Calculated properties

With PBEsol, we obtain for Co₃BeSi₄ in I4̄m2, #119 a formation energy of -0.55 eV/atom.

With r2SCAN, we obtain for MgSn₃Sb₃As in P4mm, #99 a formation energy of -0.04 eV/atom.